Computed values

ordered Cd$_{0.5}$Zn$_{0.5}$O(010) (Pna2$_1$, orthorhombic), d$_{slab}$ = 10.3 Å
functional: HLE16
E$_{vac}$ − E$_{CBM}$: 4.81 eV

Mg$_2$BaS$_3$(010) (Immm, orthorhombic), d$_{slab}$ = 10.3 Å
functional: PBEsol
E$_{vac}$ − E$_{CBM}$: 2.96 eV

zinc-blende beryllium polonide(110), d$_{slab}$ = 10.3 Å
functional: PBEsol
E$_{vac}$ − E$_{CBM}$: 3.64 eV

Ag$_2$GeS$_2$Se(110) (Cmc2$_1$, orthorhombic), d$_{slab}$ = 18.0 Å
functional: LDA
E$_{vac}$ − E$_{CBM}$: 4.96 eV

iron(II) niobate (FeNb$_2$O$_6$) (C2/m, monoclinic), (001) surface, d$_{slab}$ = 17.9 Å
functional: r2SCAN
E$_{vac}$ − E$_{CBM}$: 2.93 eV

Bi$_2$AcLi$_2$Rb(11-20) (P-3m1, trigonal), d$_{slab}$ = 7.3 Å
functional: BEEF-vdW
E$_{vac}$ − E$_{CBM}$: 3.18 eV

Mo$_2$SSe$_2$Te (Cm, monoclinic), two-dimensional (2D) nanosheet, 2-layer-thick film
functional: HISS
remark: doubtful
E$_{vac}$ − E$_{CBM}$: 4.19 eV

Th$_2$N$_2$Se(11-20) (P-3m1, trigonal), d$_{slab}$ = 6.0 Å
functional: HISS
E$_{vac}$ − E$_{CBM}$: 2.10 eV

BeGeN$_2$(100) (Pna2$_1$, orthorhombic), d$_{slab}$ = 7.7 Å
functional: r2SCAN
E$_{vac}$ − E$_{CBM}$: 3.98 eV

Ga$_2$BAs$_2$Sb(100) (Imm2, orthorhombic), d$_{slab}$ = 5.8 Å
functional: HSEsol+SOC
E$_{vac}$ − E$_{CBM}$: 4.81 eV

HgCd$_2$Te$_3$(100) (Pmn2$_1$, orthorhombic), d$_{slab}$ = 9.2 Å
functional: r2SCAN
E$_{vac}$ − E$_{CBM}$: 3.94 eV

plumboselite (Pb$_3$SeO$_5$), two-dimensional (2D) nanosheet, number of layers: 1
functional: rVV10
E$_{vac}$ − E$_{CBM}$: 2.67 eV

Al$_2$Ag$_2$SSe$_3$(100) (C2, monoclinic), d$_{slab}$ = 5.4 Å
functional: HSE06
E$_{vac}$ − E$_{CBM}$: 4.31 eV

TiSnS4 (Imma), (110) surface, 10.0 Å film
functional: r2SCAN
E$_{vac}$ − E$_{CBM}$: 5.35 eV

InSb3S6 (Cmc21), sheet, 1 layer
functional: HSE06+D3
E$_{vac}$ − E$_{CBM}$: 4.11 eV

CaSb$_2$F$_{12}$, two-dimensional (2D) nanosheet
functional: HISS
E$_{vac}$ − E$_{CBM}$: 4.74 eV

MnMg$_2$Cl$_6$, substitutional O on the Cl site (next to 1 Mg and 2 Mn) in a sheet, site fraction 1/18
functional: HISS
remark: doubtful
E$_{vac}$ − E$_{CBM}$: 6.28 eV

Al$_4$PAsSb$_2$(11-20) (P3m1, trigonal), d$_{slab}$ = 8.3 Å
functional: LDA
E$_{vac}$ − E$_{CBM}$: 4.08 eV

manganese gallate (MnGa$_2$O$_4$) (C2/m, monoclinic), (110) surface, d$_{slab}$ = 14.3 Å
functional: r2SCAN
remark: not the ground state
E$_{vac}$ − E$_{CBM}$: 3.81 eV

lanthanum vanadate (LaVO$_4$) (P4/nbm, tetragonal), (100) surface, d$_{slab}$ = 8.6 Å
functional: PBEsol
E$_{vac}$ − E$_{CBM}$: 4.16 eV

CsThS2F (P21/m), (010) surface, 8.4 Å film
functional: r2SCAN
E$_{vac}$ − E$_{CBM}$: 1.92 eV

In$_2$SrN$_2$(11-20) (P6$_3$/mmc, hexagonal), d$_{slab}$ = 7.0 Å
functional: HSE06
E$_{vac}$ − E$_{CBM}$: 2.59 eV

Sr$_2$Sb$_2$Te(101) (I4/mmm, tetragonal), d$_{slab}$ = 4.2 Å
functional: PBEsol
E$_{vac}$ − E$_{CBM}$: 2.88 eV

Bi5Sb7 (Cm), (010) surface, 19.9 Å film
functional: BEEF-vdW
E$_{vac}$ − E$_{CBM}$: 4.34 eV

Pb5Se2Te3 (R-3m), (11-20) surface, 4.5 Å film
functional: HSE06
E$_{vac}$ − E$_{CBM}$: 3.25 eV

GaAgOS(001) (P2$_1$/c, monoclinic), d$_{slab}$ = 11.6 Å
functional: LDA
E$_{vac}$ − E$_{CBM}$: 4.88 eV

TiLu$_2$MgO$_6$(11-20) (R-3, rhombohedral), d$_{slab}$ = 8.1 Å
functional: PBEsol
E$_{vac}$ − E$_{CBM}$: 2.95 eV

NbS2H (R3m), sheet, 2 layers
functional: rev-vdW-DF2
remark: doubtful
E$_{vac}$ − E$_{CBM}$: 4.54 eV

Zn$_2$SrAs$_2$(101) (I4/mmm, tetragonal), d$_{slab}$ = 11.5 Å
functional: MS-PBEl
E$_{vac}$ − E$_{CBM}$: 3.57 eV

Cs2NaTiF6 (Fm-3m), (110) surface, 6.2 Å film
functional: HSE06
E$_{vac}$ − E$_{CBM}$: 1.49 eV

Al$_2$Si$_2$O$_7$(010) (P2$_1$/c, monoclinic), d$_{slab}$ = 4.7 Å
functional: PBEsol+D3(BJ)
E$_{vac}$ − E$_{CBM}$: 3.47 eV

CdK$_2$SbH(010) (P2$_1$/m, monoclinic), d$_{slab}$ = 7.2 Å
functional: r2SCAN
E$_{vac}$ − E$_{CBM}$: 1.96 eV